Simulation summary

1. CrOBr, two-dimensional structure: DFT (r2SCAN) largest local spin magnetic moment μ_spin 2.453 μB